Zn2SnO4 (P4122) with Ge/(Ge+Zn) = 3.12% (7.7×10²⁰ cm⁻³), supercell with periodic neutral dopants, first shell 6 O, lattice vectors of the undoped host (r2SCAN), local symmetry 2 by r²SCAN (remark: not checked against measurements; another form is close in energy, and other methods may prefer it) -> lattice strain along c if the cell were freed 0.293 %, lattice strain perpendicular to c if the cell were freed 0.171 %, linear lattice strain per dopant density 2.75 Å³, calculated change in the band gap from the dopants' lattice strain alone -0.029 eV
monoclinic HfO2 (P21/c), (Ba_Hf–H_i) defect complex, most stable geometry for each charge state by HSE (remark: it may have changed its form; not checked against measurements) -> change in formation energy at -2% biaxial strain in the (001) plane (charge -1, Fermi level at the valence band top) 839 meV
W (Im-3m), ordered alloy with Hf on 1 of 16 W sites, neutral W15Hf cell of symmetry Pm-3m by RPBE -> mean lattice constant a (of the host's cell) 3.211 Å
Hf-doped wurtzite AlN with Hf on 6.25% of cation sites and charge-compensating vacancies on 2.08% of cation sites, ε = -3% (biaxial), (0001) film, Al44Hf3N48 SQS supercell, collective wurtzite-to-wurtzite inversion via the layered-hexagonal geometry by GGA-PBEsol (remark: the same calculation in r2SCAN+rVV10 missed its lab check; real films switch at far lower fields) -> intrinsic coercive field from the path's steepest slope (forward) 41.5 MV/cm, intrinsic coercive field from the path's steepest slope (backward) 41.5 MV/cm
theta-Al2O3 (C2/m), F on O's site next to a vacancy of O, charge 0, spin 1/2, on the O site with 3 Al at a mean 1.83 Å and the O site with 3 Al at a mean 1.79 Å, about C1 symmetry, nucleus: O with 4 Al at 1.79 to 2.04 Å, 3.06 Å from the atom with the most spin by HSE -> net p spin on the atom (in its PAW sphere) 0.027 electrons
aqueous-phase Si-O bond-breaking reaction between the H2F3⁻ anion and Si(OH)2F-OH, 3 added explicit waters, c(etchant) = 1 mol/L, along the associative path by ωB97M-V/C-PCM//B3LYP-D4 (remark: this method missed its lab check; the change with temperature is unreliable) -> log10 of the Eyring rate per bond in s⁻¹ (80 °C, 1 mol/L of etchant) 6.3
ruthenium diffusion along the Σ5 (210)[001] symmetric tilt grain boundary in fcc rhodium by RPBE (remark: the same calculation in r2SCAN missed its lab check; not relaxed in its magnetic state) -> migration barrier of the pair of substitutional Ru and a vacancy on Rh sites (along [001]) 1.21 eV
surface of amorphous InGaZnO4, initially bare, with 6.0 HCl per nm² added, recoil ejection of H2O from the surface, single trajectory, recoil energy 2.936 eV, whole H2O group kicked along the outward surface normal, 1 O–Ga bond to the surface, group's O atom 1.87 Å below the topmost atom, 1.16 nm² cell, 0 K by r2SCAN molecular dynamics (remark: may be off, as the trajectory didn't conserve energy well; a learned potential made the glass) -> force pulling the H2O back (at 140.8 fs) -0.09 eV/Å, force pulling the H2O back (at 169.3 fs) 0.01 eV/Å, force pulling the H2O back (at 197.8 fs) -0.02 eV/Å
the reaction SiHBr2* → SiHBr* + Br* on Si-terminated hexagonal MoSi2(10-11) by r2SCAN+rVV10//rev-vdW-DF2 (remark: not checked against measurements; the surface itself rearranges; a bond is so stretched that an adsorbate may be little more than its pieces) -> reaction energy (each species adsorbed separately) -0.57 eV
clean (111) surface of germanium in its 2×2 adatom reconstruction, reaction B(CH3)3(g) → B(CH3)2* + CH3* (dissociative adsorption; B(CH3)2 goes to the Ge rest atom and CH3 to the Ge adatom) at an adatom and the nearest rest atom (bare Ge and bare Ge), 1.66 nm² supercell by transition-state theory on r2SCAN+rVV10 (remark: this method missed its lab check on barriers) -> log10 of the rate constant of crossing the barrier in s⁻¹ (from the adsorbed state, 300 °C) 4.0, log10 of the rate constant of crossing the barrier in s⁻¹ (from the adsorbed state, 400 °C) 5.3, log10 of the rate constant of crossing the barrier in s⁻¹ (from the adsorbed state, 500 °C) 6.3
a-Ga-Zn-O (cation ratio Ga:Zn = 1:1), O atom (bonded to 2 Ga at 1.77 to 1.78 Å), defect-free, melt-quenched sample 8 by r2SCAN with semicore states (remark: such values missed their lab check; a learned potential made the glass) -> quadrupole coupling C_Q of ¹⁷O -6.30 MHz
non-crystalline WO3, reaction W-O + NH3 → W-NH2 + H-O of one molecule with one W-O bond, attack on the W of an WO5 unit at one 1.94 Å bond chosen for a low saddle point, leaving O shared by 2 W with a bridging angle of 105° by r2SCAN+rVV10 (remark: not checked against measurements; a learned potential made the glass; other bonds change too; its cells are open ones, with large voids; the search is unsure in glasses with a metal; counted from a lower form of the glass) -> energy of the molecule beside the bond before it reacts (relative to the free gas and the empty glass) -1.83 eV